DFT results

Calculations on the (100) face of HfGeO4 (hafnium germanate) (Cmmm, no. 65) (slab thickness = 13.1 Å) with HSE06@PBE yield a VBM depth below vacuum of 9.20 eV.

Calculations on a (010) thin film of PbTe (lead(II) telluride) (approx. thickness 8 Å, S instead of the outermost Te) with rSCAN yield a VBM depth below vacuum of 5.13 eV.

With GGA-PBE, we obtain for the (11-20) face of ordered AlAs0.2Sb0.8 (R3m, no. 160) (slab thickness = 8.6 Å) a VBM depth below vacuum of 4.96 eV.

With GGA-PBEsol, we obtain for the (100) face of CdBa2As2 (Cmc2_1, no. 36) (slab thickness = 9.1 Å) a VBM depth below vacuum of 3.47 eV.

With SCAN, we obtain for the (110) surface of RbNaClI (P4mm) (9.7 Å film) a VBM depth below vacuum of 5.99 eV.

With HSE06@PBE, we obtain for a 2D form of SbPO4 (antimony(III) phosphate) (P2_1/m, no. 11) (2-layer) a VBM depth below vacuum of 7.28 eV.

Calculations on the (010) face of PtK2S2 (Immm, no. 71) (slab thickness = 6.9 Å) with RPBE yield a VBM depth below vacuum of 3.81 eV.

With PW91, we obtain for the (001) surface of rock-salt ZnO (Fm-3m) (6.4 Å film) a VBM depth below vacuum of 5.12 eV. Experiment gives ZnO (P63mc) an ionisation energy of 7.92 eV.